Computed values

| formula | symmetry | method | remark | formation enthalpy [eV per atom] |
|---|---|---|---|---|
| NbW2S3Te2Se | Cm | vdW-DF | doubtful: it includes the strain energy of another functional's geometry | -0.64 |
| Ca6TaO8 | Fm-3m | MACE-MPA-0 (machine-learned potential) | - | -3.07 |
| In4Al2AsSb5 | C2 | DFT-HSE06 | - | -0.27 |
| Mg4Zn2CoNiF16 | P-1 | DFT-r2SCAN | - | -3.15 |
| Fr2VOF5 | I4mm | r²SCAN+rVV10 | doubtful: it includes the strain energy of another functional's geometry | -3.08 |
| Ti6CN2O3 | C2/m | DFT-r2SCAN | - | -2.23 |
| Au4In | I4/m | TM | doubtful: it includes the strain energy of another functional's geometry | -0.12 |
| Au5Cu6Zn | Immm | DFT-HSE06 | doubtful: it includes the strain energy of another functional's geometry | -0.10 |
| titanium indium aluminum nitride (Ti3InAl4N8) | P3m1 | mBEEF | doubtful: it includes the strain energy of another functional's geometry | -1.21 |
| lanthanum nickel silicide (La3Ni4Si2) | C2/m | DFT (LDA) | doubtful: it includes the strain energy of another functional's geometry | -0.58 |
| MnP-type PdSn | - | r²SCAN+SOC | doubtful: it includes the strain energy of another functional's geometry | -0.50 |
| Be2Zn2TeS3 | Cm | DFT-HSE06 | doubtful: it includes the strain energy of another functional's geometry | -0.77 |